* ordered W0.5Mo0.5Ru3 [P-6m2, No. 187], Ag-for-Ru substitution (site 1 of 2), 5.56% Ag: rVV10 N(E) within ~0.4 eV of E_F 0.908 states/eV per atom
* V2AlC MAX phase [P63/mmc, No. 194], neutral C antisite on the Al site, 32-atom cell: DFT (r2SCAN) N(E) within ~0.4 eV of E_F 0.579 states/eV per atom
* WHfS2Te2 [P3m1, No. 156], Bi-for-Te substitution (next to 3 W), 1 in 8: DFT (r2SCAN) N(E) within ~0.4 eV of E_F 0.474 states/eV per atom
* CuSe2 [Pa-3, No. 205]: DFT-PBE N(E) within ~0.4 eV of E_F 0.558 states/eV per atom
* ZrTi2C3 [P-3m1, No. 164], neutral C vacancy (next to 3 Ti and 3 Zr), 24-atom cell: DFT (r2SCAN) N(E) within ~0.4 eV of E_F 0.224 states/eV per atom
* ordered TiSi0.5Ge0.5 [Pmmm, No. 47], neutral Ge vacancy, 32-atom cell: DFT (LDA) N(E) within ~0.4 eV of E_F 0.711 states/eV per atom
* full-Heusler VMn2Al: AM05 (remark: doubtful) N(E) within ~0.4 eV of E_F 0.725 states/eV per atom, degree of spin polarisation around E_F -75.77 %, maximum spin magnetic moment on a single atom 1.357 μ_B [expt.: ordered moment 1.5 μB (L21, for Mn, 298 K, neutron powder diffraction)]
* FeB-type TiSi [Pnma, No. 62], Ta-for-Ti substitution, 25% Ta: DFT-PBE (remark: doubtful: the average over energy may be far from the value at the Fermi level itself, and can even change the other way) N(E) within ~0.4 eV of E_F 0.456 states/eV per atom